[r2SCAN+rVV10 with HSE06 band edges] ZnTe, Pb_Zn (remark: a charge may not be stable; a further charge may be stable): highest stable charge = 2 e
[r2SCAN ΔSCF on HSE06 geometries] Si4O5N2 on Si(001), Si atom (bonded to 2 N at 1.84 to 1.85 Å and 2 Si at 2.35 to 2.54 Å; 1.5 Å from the defect's centre; 1.4 Å into the amorphous Si4O5N2 from the interface) at an N vacancy (charge +1; 1.6 Å into the amorphous Si4O5N2 from the interface) in a stack (remark: atoms' shifts narrowly missed their lab check; one small model of the interface; the frozen core made Si's shifts 12% too large in test molecules): core-level Si 2p binding-energy shift (relative to the same atom without the defect) = -0.02 eV
[harmonic transition-state theory on rev-vdW-DF2] elementary step *CH₃C(CH₂)N → *CH₂C(CH₂)N + *H on the Ni/Si-terminated (010) facet of NiSi in the cell setting with b < a < c (remark: this method missed its lab check on barriers): log10 of the forward rate constant in s⁻¹ (200 °C) = 6.5, log10 of the forward rate constant in s⁻¹ (300 °C) = 7.5, log10 of the forward rate constant in s⁻¹ (400 °C) = 8.2, log10 of the backward rate constant in s⁻¹ (300 °C, per site at unit coverages) = 6.2
[ωB97X-D3(BJ)] reactant complex of the gas-phase protolysis TiCpCl3 + N2H4 → Ti(NH2NH)Cl3 + CpH, multiplicity: singlet: H-C distance (bond that the reaction forms) = 2.83 Å, H-C Mayer bond order (bond that the reaction forms) = 0.00